| formula | system | theory | remark | Bader effective charge of the Si being attacked [e] | net Bader charge on the departing O [e] | QTAIM charge of the molecule's O atom [e] | QTAIM charge of the transferred H atom [e] |
|---|---|---|---|---|---|---|---|
| glassy ZrSiO₄ | reaction Si-O + H2O → Si-OH + H-O of one molecule with one Si-O bond, at one 1.67 Å bond picked for a low transition state, with the attacked Si bonded to 4 O, and the leaving O to 1 Si and 2 Zr at angles of 98° and 105° to the bond, in the product | r²SCAN+rVV10 | a learned potential made the glass | 3.22 | -1.33 | -1.48 | 0.67 |